Calculated properties

crystal & symmetry & case & functional & WF [eV] \\
\hline
TaNbN2 & Imm2 & (0 1 0) surface, 7.2 Å thick layer & LDA & 5.0 \\